HISS run on single N-for-O substitution in an amorphous oxide with cation composition In:Ga:Zn = 1:1:2, site: O, original neighbors: Zn 1.94 Å, Zn 2.00 Å, In 2.12 Å, Ga 2.14 Å, Fermi level: CBM, reference states: ½N₂ and ½O₂ (remark: a learned potential made the glass; not checked against measurements, and a related check on crystals missed; one site in one model) finished: E_f (q = +1) = 6.69 eV, E_f (q = -1) = 3.20 eV
DD-PBE0 run on interstitially incorporated O₂ molecule in amorphous indium-zinc oxide (In:Zn molar ratio of 1:5), EF at the conduction band minimum, O₂ gas reservoir, average for sites adjoining voids (remark: a learned potential made the glass; not checked against measurements, and a related check on crystals missed; without dispersion; the sites that gave a value needn't be typical) finished: E_f (q = 0) = 1.55 eV
optB88-vdW//rev-vdW-DF2 run on CHCHO adsorbed on Ni(111) (remark: the same calculation in rev-vdW-DF2 missed its lab check) finished: ΔEf (vs. CH₄(g), H₂O(g), H₂(g)) = 2.33 eV
hybrid DFT (HSE06) run on vacant O site in amorphous In–Ga–Zn oxide (In:Ga:Zn = 4:1:1), averaged over 5 sites whose O site has 3 In and 1 Ga neighbours, Fermi energy at the CBM, μ taken from ½O₂ (remark: a learned potential made the glass; not checked against measurements) finished: E_f (q = +2) = 2.80 eV
r2SCAN+rVV10//rev-vdW-DF2 run on SiH₃SiH₂/TaSi₂(101̄2) (Si-terminated) (remark: the same calculation in rev-vdW-DF2 missed its lab check) finished: E_form using SiH₄ gas and H₂ gas as references = -1.56 eV
RPBE//rev-vdW-DF2 run on C₂H₅ adsorbed on the Al-terminated θ-CuAl₂(001) surface (remark: the same calculation in rev-vdW-DF2 missed its lab check) finished: E_form using CH₄ gas and H₂ gas as references = 1.36 eV
rev-vdW-DF2 run on CCHCHCHC adsorbed on Al/Ni-terminated NiAl(110) precovered with 8.5 O per nm², 0.94 nm² cell (remark: this method missed its lab check on clean surfaces; the layer rearranges into a higher form than its reference, and a lower one may exist) finished: E_form using CH₄ gas and H₂ gas as references = 6.96 eV, ΔΔE_ads vs. clean surface (positive = weaker binding) = 0.61 eV
HISS run on single F-for-O substitution in an amorphous oxide with cation composition In:Ga:Zn = 3:2:1, at an O site originally bonded to Ga at 1.88 Å, Zn at 2.15 Å, In at 2.17 Å, Ga at 2.25 Å, Fermi level at the conduction band minimum, against ½F2 and ½O2 (remark: a learned potential made the glass; not checked against measurements; one site in one model) finished: E_f (q = +1) = -0.69 eV, E_f (q = -1) = -0.44 eV